With r²SCAN+rVV10, we obtain for (cyclopentadienyl)tris(dimethylamido)hafnium adsorbed on a full inhibitor layer of trichloro(propyl)silane (bound by Si(nPr)Cl3 + H* → SiC3H7Cl2* + HCl; 2.5 per nm²), less one molecule per cell, on a-HfO2 slab with 6.7 surface OH per nm² (1.19 nm² of surface per supercell) (remark: one patch of a glass that a learned potential made) a closest approach of the molecule's C to any surface H atom of 2.43 angstrom, an elevation of the precursor's Hf above the highest non-hydrogen atom of the undisturbed layer of 0.0 angstrom and a net Bader charge of the adsorbed molecule of 0.02 e.